Simulation summary

Task: estimate the r²SCAN+rVV10 result for a free-standing (001) film of 3 cation layers cut from rutile (P42/mnm) TiO2 (bare, held to its symmetry) (remark: not checked against measurements; keeps its phase only while its symmetry is held).
Answer: effective coordination number in cation layer 1 (counted from the surface, mean of both faces) 4.0 and effective coordination number in cation layer 2 (counted from the surface, mean of both faces) 6.0

Task: estimate the r²SCAN with semicore states result for an O atom (bonded to 1 In and 2 Ga at 1.85 to 2.20 Å) in a-InGaZnO₄ (low density, 5.24 g/cc) (melt-quench model no. 1, without defects) (remark: such values missed their lab check; a learned potential made the glass).
Answer: quadrupole coupling C_Q of ¹⁷O 5.50 MHz

Task: estimate the r²SCAN+rVV10//rev-vdW-DF2 result for MoO₂Br₂ adsorbed on C₂H₅-precovered Mo(110) with 3.6 C₂H₅ per nm² (surface cell area 1.12 nm²) (remark: the same calculation in rev-vdW-DF2 missed its lab check on clean surfaces; the layer rearranges into a higher form than its reference, and a lower one may exist).
Answer: adsorption energy (negative if bound) -5.04 eV

Q: What does PBE0-D3(BJ)//ωB97X-D3(BJ) give for the vapor-phase conversion of WF₆ and AlI₃ into WF₅I and AlFI₂ by exchange of ligands (remark: not checked against measurements)?
A: The reaction enthalpy at 298 K is 27.7 kJ/mol.

Task: estimate the r²SCAN+rVV10//rev-vdW-DF2 result for the reaction MoOCl3* → MoOCl2* + Cl* on Si-terminated Mo3Si(110) (remark: the same calculation in rev-vdW-DF2 missed its lab check).
Answer: activation barrier from the adsorbed reactant 0.18 eV and energy of the transition state relative to the gas-phase reactant -3.07 eV

Q: What does r²SCAN give for an O atom (bonded to 1 In and 2 Ga; 3.76 Å from the defect) at interstitial H (charge -1; as H on metal; nearest metals Ga at 1.7 Å, Ga at 1.8 Å, Ga at 2.3 Å, Ga at 2.8 Å and In at 3.3 Å) in In-Ga-O in the amorphous phase (In:Ga at. ratio 1:5) (remark: such values missed their lab check; a learned potential made the glass; usually not the lowest form at this charge)?
A: The quadrupole coupling C_Q of ¹⁷O is 3.86 MHz and the field-gradient asymmetry η is 0.34.

Q: What does ωB97M-V//ωB97X-D3(BJ) give for the reaction TiCl₃(OCH₂CF₃)(g) + e⁻ → TiCl₃⁻(g) + OCH₂CF₃(g) (remark: not checked against measurements)?
A: The thermochemical threshold energy at 0 K is 1.60 eV.

Q: What does DD-RSH-CAM give for a substitutional tin impurity at the silicon site (Sn_Si) in sinoite (Si₂ON₂) (remark: a charge may not be stable; the carriers may be the host's own; the host's gap may be too wide)?
A: The transition level above valence band (-2/-4) is 7.87 eV and the transition level below conduction band (-2/-4) is 0.24 eV.

Q: What does r²SCAN on r²SCAN+rVV10 geometries give for a surface Hf atom (bonded to 3 O and 4 F, and to O of the adsorbate; 2.2 Å below the adsorbate-free surface's top heavy atom) beside intact adsorbed Mo(CO)6 on fluorinated monoclinic HfO₂(1̄11) with a surface F density of 18.3 × 10¹⁴ cm⁻² (at a coverage of 0.76/nm²) (remark: the surface is metastable, as it has a lower form; a bond of the surface opens; less sure, as electrons probably drifted into a level that the hole pulls down)?
A: The Bader charge of Hf (with the core hole, counting its charge) is 2.83 e.

Q: What does ωB97M-V//ωB97X-D3(BJ) give for the gas-phase dissociation Zr(allyl)Cl3⁻ → ZrCl3⁻ + allyl (remark: not checked against measurements; a ground state's spin is unsure)?
A: The dissociation energy at 0 K is 2.97 eV.

Q: What does rev-vdW-DF2 give for the reaction Ir(MeCp)(cod)* → Ir(cod)* + (MeCp)* on Ir(111) precovered with 0.6 (MeCp) per nm² (1.61 nm² cell, cod: 1,5-cyclooctadiene) (remark: this method missed its lab check on clean surfaces' barriers; any barrier to entering the layer is left out; the saddle is mainly another motion than the bond's breaking)?
A: The energy of the transition state relative to the gas-phase reactant is -0.05 eV.

Task: estimate the LC-ωPBE-D3(BJ)/SMD//B3LYP-D4 result for the aqueous reaction Si(OH)₂F-NHSiH₃ + HF₂⁻ (Si–N scission, SiN_x cluster model) (3 added explicit waters, c(etchant) = 1 mol/L, along the associative path) (remark: this method missed its lab check).
Answer: Gibbs energy of the reactant complex relative to the separated reactants (25 °C) 12.7 kJ/mol, Gibbs energy of the first transition state relative to the separated reactants (Si-F forms and H transfer, 25 °C) 40.9 kJ/mol, Gibbs energy of the first intermediate relative to the separated reactants (adduct, 25 °C) 12.9 kJ/mol, Gibbs energy of the second transition state relative to the separated reactants (2 H transfers, 25 °C) 28.7 kJ/mol, Gibbs energy of the second intermediate relative to the separated reactants (adduct, 25 °C) -3.4 kJ/mol and Gibbs energy of the third transition state relative to the separated reactants (Si-N breaks, 25 °C) 1.8 kJ/mol